DFT results

Formula	Method	Remark	d_min(adatom–Pt) at the lowest-energy adsorption site [Å]	Vertical distance above the outermost atom of the clean surface, at the minimum-energy site [Å]	Bader charge in the most favourable adsorption site [e]	Adatom local spin magnetic moment, magnitude, by Hirshfeld analysis at the energetically most favorable site [μ_B]	hcp-site energy referenced to the fcc site [eV]
Ga adatom on Pt(111)	r2SCAN+rVV10	the program warned about an electronic state	2.47	1.90	0.63	0.00	-0.022